compound, case, functional, remark, "lowest barrier for a single H hop between metal atoms, charge state -1 [eV]"
interstitial H in amorphous InGaZnO₄ (cooling rate of 3 × 10¹² K/s), mean over 5 sites with 1 In and 1 Zn nearby, HSE, a learned potential made the glass; not checked against measurements; in r2SCAN it would probably ionise first at some sites, 0.70